formula, symmetry, case, theory, remark, result
ZrSiO₄ (zirconium orthosilicate), #141, chromium replacing silicon, DFT (r2SCAN), -, Cr local moment for q = 0 (PAW sphere) 1.70 Bohr magnetons; Cr local moment for q = -1 (PAW sphere) 2.50 Bohr magnetons; Cr local moment for q = -2 (PAW sphere) 3.07 Bohr magnetons
Aurivillius-phase SBT, #36, interstitial chromium, DFT (r2SCAN), a lower state may be missing, Cr local moment for q = +5 (PAW sphere) 0.99 Bohr magnetons; Cr local moment for q = +4 (PAW sphere) 1.75 Bohr magnetons; Cr local moment for q = +3 (PAW sphere) 2.47 Bohr magnetons; Cr local moment for q = +2 (PAW sphere) 2.83 Bohr magnetons; Cr local moment for q = +1 (PAW sphere) 2.67 Bohr magnetons